GaOSc3 (space group #63)
functional: SevenNet-l3i5 (machine-learned potential)
Hill-averaged shear modulus GH: 40.69 GPa
isotropic Young's modulus in the Voigt–Reuss–Hill (VRH) scheme: 106.3 GPa
isotropic Poisson ratio (VRH): 0.306
polycrystalline longitudinal sound velocity: 5.827 km s⁻¹
shear sound speed (polycrystalline): 3.082 km s⁻¹
Debye temperature (elastic): 398.1 K

MnPbSnZr6 (space group #174)
functional: PET-OMat-S (machine-learned potential)
Hill-averaged shear modulus GH: 48.01 GPa
isotropic Young's modulus in the Voigt–Reuss–Hill (VRH) scheme: 123.8 GPa
Γ-point frequency of the computational cell's topmost phonon branch: 213.0 cm^-1
excess enthalpy over a mechanical mixture of P-62m Zr6MnSn2 and P-62m Zr6MnPb2: 0.477 meV atom⁻¹
isotropic Poisson ratio (VRH): 0.290
polycrystalline longitudinal sound velocity: 4.550 km s⁻¹

MgN6 (space group #70)
functional: r²SCAN
remark: doubtful: the result may have an error that comes from the set-up or the analysis
Hill-averaged shear modulus GH: 7.98 GPa
isotropic Young's modulus in the Voigt–Reuss–Hill (VRH) scheme: 20.40 GPa

N6TiZr5 (space group #174)
functional: MACE-MPA-0 (machine-learned potential)
Hill-averaged shear modulus GH: 91.50 GPa
isotropic Young's modulus in the Voigt–Reuss–Hill (VRH) scheme: 240.4 GPa
Γ-point frequency of the computational cell's topmost phonon branch: 596.5 cm^-1
excess enthalpy over a mechanical mixture of P-62m TiN and P-62m ZrN: 24.45 meV atom⁻¹
isotropic Poisson ratio (VRH): 0.314
polycrystalline longitudinal sound velocity: 7.268 km s⁻¹

Ni3Se4Te2 (space group #12)
functional: SevenNet-l3i5 (machine-learned potential)
Hill-averaged shear modulus GH: 19.77 GPa
isotropic Young's modulus in the Voigt–Reuss–Hill (VRH) scheme: 55.15 GPa
isotropic Poisson ratio (VRH): 0.395
polycrystalline longitudinal sound velocity: 4.017 km s⁻¹
shear sound speed (polycrystalline): 1.673 km s⁻¹
Debye temperature (elastic): 209.3 K

3R-Se2W (space group #160)
functional: rev-vdW-DF2
Hill-averaged shear modulus GH: 35.70 GPa
isotropic Young's modulus in the Voigt–Reuss–Hill (VRH) scheme: 86.56 GPa
elastic tensor component C11: 191.6 GPa
elastic tensor component C12: 38.83 GPa
elastic tensor component C13: 14.28 GPa
elastic tensor component C33: 44.93 GPa
experiment: Se2W (P63/mmc): Young's modulus 258.6 GPa (monolayer)

Al2AsIn4N5 (space group #8)
functional: MACE-MPA-0 (machine-learned potential)
Hill-averaged shear modulus GH: 50.76 GPa
isotropic Young's modulus in the Voigt–Reuss–Hill (VRH) scheme: 133.4 GPa
Γ-point frequency of the computational cell's topmost phonon branch: 648.0 cm^-1
excess enthalpy over a mechanical mixture of P31m In6N5As and P31m Al6N5As: 18.84 meV atom⁻¹
isotropic Poisson ratio (VRH): 0.314
hardness (Vickers, empirical estimate): 7.665 GPa

Cr4Mo5 (space group #139)
functional: SevenNet-l3i5 (machine-learned potential)
Hill-averaged shear modulus GH: 59.62 GPa
isotropic Young's modulus in the Voigt–Reuss–Hill (VRH) scheme: 164.9 GPa
elastic tensor component C11: 281.8 GPa
elastic tensor component C12: 197.3 GPa
elastic tensor component C13: 210.2 GPa
elastic tensor component C33: 329.5 GPa

Au2Mg3Pt (space group #123)
functional: PET-MAD-S 1.6 (machine-learned potential)
Hill-averaged shear modulus GH: 24.13 GPa
isotropic Young's modulus in the Voigt–Reuss–Hill (VRH) scheme: 66.18 GPa
elastic tensor component C11: 91.50 GPa
elastic tensor component C12: 84.03 GPa
elastic tensor component C13: 81.15 GPa
elastic tensor component C33: 96.91 GPa

Al2SeSn (space group #122)
functional: r²SCAN
Hill-averaged shear modulus GH: 28.19 GPa
isotropic Young's modulus in the Voigt–Reuss–Hill (VRH) scheme: 71.72 GPa
elastic tensor component C11: 75.94 GPa
elastic tensor component C12: 43.03 GPa
elastic tensor component C13: 38.49 GPa
elastic tensor component C33: 80.58 GPa

Au2InLa (space group #194)
functional: MACE-MPA-0 (machine-learned potential)
Hill-averaged shear modulus GH: 26.67 GPa
isotropic Young's modulus in the Voigt–Reuss–Hill (VRH) scheme: 71.31 GPa
elastic tensor component C11: 106.1 GPa
elastic tensor component C12: 63.79 GPa
elastic tensor component C13: 52.68 GPa
elastic tensor component C33: 105.9 GPa

MgNiSi (space group #62)
functional: MACE-MPA-0 (machine-learned potential)
Hill-averaged shear modulus GH: 51.00 GPa
isotropic Young's modulus in the Voigt–Reuss–Hill (VRH) scheme: 131.8 GPa
isotropic Poisson ratio (VRH): 0.292
polycrystalline longitudinal sound velocity: 6.356 km s⁻¹
shear sound speed (polycrystalline): 3.443 km s⁻¹
Debye temperature (elastic): 471.3 K